{"compound": "Ni3CuSn2", "space_group": "P6/mmm, #191", "method": "PBEsol", "formation energy [eV per atom]": -0.05}